DFT results

A free-standing 1.12 nm thick (111) film of CoSi2 (Fm-3m) (11 atomic layers, both faces Si-terminated and cut 1.53 Å above the next Si layer) was studied in r2SCAN meta-GGA (remark: this method missed its lab check on elements' work functions), where its work function equals 5.73 eV.

an adlayer of N(CH3)2 on Si-terminated Mo3Si(110) (1.35 nm² cell) was studied in rev-vdW-DF2, where its work function (3.0 per nm²) equals 3.42 eV, its mean Bader charge per adsorbate (3.0 per nm²) equals -0.72 e, its work function (3.7 per nm²) equals 3.42 eV, its mean Bader charge per adsorbate (3.7 per nm²) equals -0.72 e, its work function (4.4 per nm²) equals 3.40 eV and its mean Bader charge per adsorbate (4.4 per nm²) equals -0.72 e.

Within RPBE//r2SCAN+rVV10, initially clean Cu(110) after adsorption of 5.6 Br atoms per nm² (surface area of 0.72 nm² per cell) (remark: r2SCAN+rVV10 missed its lab check on level shifts) is found to have a work function of 5.40 eV and a change in work function from the unmodified surface of 1.10 eV.

Al-terminated Al3Ta(110) with an adlayer of N(CH3)2 (in-plane cell area 1.4 nm²) was studied in rev-vdW-DF2, where its work function (5.7 per nm²) equals 3.41 eV.

Within r2SCAN+rVV10, an Cu adatom on suspended graphene containing a divacancy (DV) (landing site, 70 atoms in the sheet supercell) is found to have a work function (on the atom's side) of 4.82 eV.

initially bare cubic TaN(100), after replacing 2.6 N per nm² by 3 F each (0.77 nm² cell) was studied in r2SCAN+rVV10 (remark: r2SCAN+rVV10's magnetism here may be an artefact; the starting surface has a lower form), where its work function equals 5.40 eV and its change in work function from the unmodified surface equals 2.27 eV.

A freestanding 1.7-nm-diameter nanowire oriented along the [100] direction of W (No. 229) (45 atoms per unit cell) was studied in RPBE on rescaled r2SCAN geometries (remark: this method missed its lab check on elements' work functions), where its work function equals 4.14 eV.

Within rev-vdW-DF2//r2SCAN+rVV10, initially bare Mo(110), after adsorbing 21.5 H per nm² (0.84 nm² cell) (remark: r2SCAN+rVV10 missed its lab check on level shifts) is found to have a work function of 5.06 eV and a change in work function from the unmodified surface of 0.29 eV.

Within r2SCAN+rVV10, initially clean Pt(110) after adsorption of 9.2 Cl atoms per nm² (surface area of 0.87 nm² per cell) (remark: its electronic state is in doubt; r2SCAN+rVV10's magnetism here may be an artefact; this method missed its lab check on level shifts) is found to have a work function of 6.70 eV and a change in work function from the unmodified surface of 1.36 eV.

Within r2SCAN+rVV10, a full inhibitor layer of 3-hexyne (bound by hexyne → C6H9* + ½ H2) on clean ruthenium (0001) surface (1.57 nm² supercell, coverage of 3.2 molecules/nm²) is found to have a work function of 3.38 eV.

a layer of adsorbed (CH3)3CN on β-Mo2N(001) with mixed Mo/N termination (in-plane cell area 1.62 nm²) was studied in rev-vdW-DF2 (remark: the surface itself rearranges; a forced packing, past saturation), where its work function (4.9 per nm²) equals 2.87 eV, its mean Bader charge per adsorbate (4.9 per nm²) equals -0.72 e, its work function (5.6 per nm²) equals 2.65 eV and its mean Bader charge per adsorbate (5.6 per nm²) equals -0.74 e.

Within rev-vdW-DF2, Me-amd-covered Al/Co-terminated CoAl(110) (0.91 nm² cell, Me-amd: N,N'-dimethylacetamidinate) is found to have a work function (1.1 per nm²) of 3.75 eV, a mean Bader charge per adsorbate (1.1 per nm²) of -0.49 e, a work function (2.2 per nm²) of 3.12 eV, a mean Bader charge per adsorbate (2.2 per nm²) of -0.54 e, a work function (3.3 per nm²) of 2.68 eV and a mean Bader charge per adsorbate (3.3 per nm²) of -0.66 e.

single Co atom on freestanding pristine monolayer 1T-TiS2 (landing site, 48 atoms in the sheet supercell) was studied in r2SCAN+rVV10, where its work function (on the atom's side) equals 5.44 eV.

An unsupported 0.84-nm-thick nanosheet with (0001) faces, made of VSi2 (No. 180) (number of atomic layers N = 4) was studied in r2SCAN meta-GGA (remark: this method missed its lab check on elements' work functions; magnetic here, unlike the bulk, perhaps spuriously), where its work function equals 4.04 eV.

Within rev-vdW-DF2, an adlayer of CH3C on Co(0001) (0.85 nm² cell) is found to have a work function (9.4 per nm²) of 3.34 eV, a mean Bader charge per adsorbate (9.4 per nm²) of -0.42 e, a work function (10.6 per nm²) of 3.29 eV and a mean Bader charge per adsorbate (10.6 per nm²) of -0.41 e.

Within r2SCAN meta-GGA, a free-standing 1.07 nm thick (111) film of NiAl (Pm-3m) (13 atomic layers, both faces Al-terminated, with 7.1 N atoms/nm² adsorbed in an ordered layer on the top face) (remark: this method missed its lab check on elements' work functions) is found to have a work function (mean of the top and bottom faces) of 4.37 eV.

Within PBEsol on rescaled r2SCAN geometries, a free-standing 0.59 nm diameter [100] nanowire of IrAl (Pm-3m) (6 atoms per repeat, as Al3Ir3) (remark: this method missed its lab check on elements' work functions) is found to have a work function of 4.51 eV.

pseudomorphic Fe on Pd(111) (3 monolayers) was studied in r2SCAN+rVV10 (remark: the slab's magnetism may be an artefact), where its work function equals 4.38 eV, its shortest distance from the first layer to substrate Pd equals 2.58 Å, its Bader charge per atom of the first layer equals 0.30 e, its magnitude of the top layer's Hirshfeld spin moment per atom equals 3.09 μB and its top layer's d-band centre relative to the Fermi level equals -1.23 eV.

Within RPBE//r2SCAN+rVV10, initially clean Ni(111) after adsorption of 9.6 S atoms per nm² (surface area of 0.62 nm² per cell) (remark: a rebuilt layer, which a real surface needn't reach; its electronic state is in doubt; r2SCAN+rVV10 missed its lab check on level shifts) is found to have a work function of 4.74 eV and a change in work function from the unmodified surface of -0.18 eV.

initially clean Al(110) after adsorption of 17.8 S atoms per nm² (surface area of 0.90 nm² per cell) was studied in rev-vdW-DF2//r2SCAN+rVV10 (remark: a rebuilt layer, which a real surface needn't reach; r2SCAN+rVV10 missed its lab check on level shifts), where its work function equals 4.75 eV and its change in work function from the unmodified surface equals 0.49 eV.

a layer of adsorbed OH on Si/Ti-terminated C54-phase TiSi2(131) (lattice parameters a < b < c) (in-plane cell area 1.11 nm²) was studied in rev-vdW-DF2, where its work function (0.9 per nm²) equals 4.28 eV, its mean Bader charge per adsorbate (0.9 per nm²) equals -0.56 e, its work function (2.7 per nm²) equals 4.14 eV, its mean Bader charge per adsorbate (2.7 per nm²) equals -0.56 e, its work function (5.4 per nm²) equals 4.09 eV and its mean Bader charge per adsorbate (5.4 per nm²) equals -0.69 e.

Within rev-vdW-DF2, an adlayer of OH on Al/Sc-terminated Al3Sc(111) (1.16 nm² cell) is found to have a work function (0.9 per nm²) of 4.04 eV, a mean Bader charge per adsorbate (0.9 per nm²) of -0.94 e, a work function (3.4 per nm²) of 3.28 eV, a mean Bader charge per adsorbate (3.4 per nm²) of -0.93 e, a work function (6.9 per nm²) of 2.87 eV and a mean Bader charge per adsorbate (6.9 per nm²) of -0.90 e.

Within r2SCAN+rVV10, pseudomorphic Ru on Ir(111) (3 monolayers) is found to have a work function of 5.08 eV, a shortest distance from the first layer to substrate Ir of 2.68 Å, a Bader charge per atom of the first layer of 0.11 e, a magnitude of the top layer's Hirshfeld spin moment per atom of 0.00 μB and a top layer's d-band centre relative to the Fermi level of -1.57 eV.

pseudomorphic Ru on Cu(111) (1 monolayer) was studied in r2SCAN+rVV10, where its work function equals 5.68 eV, its shortest distance from the first layer to substrate Cu equals 2.62 Å, its Bader charge per atom of the first layer equals -0.06 e, its magnitude of the top layer's Hirshfeld spin moment per atom equals 0.63 μB and its top layer's d-band centre relative to the Fermi level equals -1.65 eV.

Within rev-vdW-DF2, an adlayer of Cp on Si-terminated hexagonal MoSi2(10-11) (in-plane cell area 1.07 nm²) is found to have a work function (3.7 per nm²) of 4.11 eV, a mean Bader charge per adsorbate (3.7 per nm²) of -1.09 e, a work function (5.6 per nm²) of 3.63 eV and a mean Bader charge per adsorbate (5.6 per nm²) of -0.78 e.

a pseudomorphic W overlayer on Mo(100) (1 ML film) was studied in r2SCAN+rVV10 (remark: the program warned about an electronic state; the slab's magnetism may be an artefact), where its work function equals 4.18 eV, its shortest distance from the first layer to substrate Mo equals 2.62 Å, its Bader charge per atom of the first layer equals -0.18 e, its magnitude of the top layer's Hirshfeld spin moment per atom equals 0.00 μB and its top layer's d-band centre relative to the Fermi level equals 0.19 eV.

bare TiN(100) following chlorine adsorption, 8.4 × 10¹⁴ cm⁻² Cl added (surface area of 0.71 nm² per cell) was studied in rev-vdW-DF2//r2SCAN+rVV10, where its work function equals 6.16 eV and its change in work function from the unmodified surface equals 2.98 eV.

Within r2SCAN+rVV10, pseudomorphic V on bare cubic TaN(100) (1 monolayer) (remark: depends on the slab's thickness, as the crystal is unstable; includes a change of the substrate itself; a soft, vacancy-free slab, unlike the real crystal; the slab's layers can slide, which moves energies by 0.2 eV) is found to have a work function of 3.55 eV, a shortest distance from the first layer to substrate N of 2.08 Å, a Bader charge per atom of the first layer of 0.52 e, a magnitude of the top layer's Hirshfeld spin moment per atom of 2.38 μB and a top layer's d-band centre relative to the Fermi level of 0.95 eV.

A freestanding 1.47-nm-diameter nanowire oriented along the [111] direction of Au (No. 225) (69 atoms per unit cell) was studied in r2SCAN meta-GGA (remark: this method missed its lab check on elements' work functions), where its work function equals 4.95 eV.

Within rev-vdW-DF2, adsorbed layer of Cl atoms on Al/Rh-terminated RhAl(110) (in-plane cell area 1.01 nm²) is found to have a work function (1.0 per nm²) of 5.06 eV, a mean Bader charge per adsorbate (1.0 per nm²) of -0.65 e, a work function (3.0 per nm²) of 5.12 eV, a mean Bader charge per adsorbate (3.0 per nm²) of -0.65 e, a work function (4.0 per nm²) of 5.12 eV and a mean Bader charge per adsorbate (4.0 per nm²) of -0.64 e.

a coherent epitaxial Ni layer on clean TaC(100) (3 ML film) was studied in r2SCAN+rVV10, where its work function equals 4.10 eV, its shortest distance from the first layer to substrate C equals 1.86 Å, its Bader charge per atom of the first layer equals -0.04 e, its magnitude of the top layer's Hirshfeld spin moment per atom equals 1.06 μB and its top layer's d-band centre relative to the Fermi level equals -2.01 eV.

Within rev-vdW-DF2, an adlayer of atomic Cl on Si-terminated NbSi2(10-12) (1.53 nm² cell) (remark: the surface itself rearranges) is found to have a work function (11.1 per nm²) of 5.41 eV and a mean Bader charge per adsorbate (11.1 per nm²) of -0.66 e.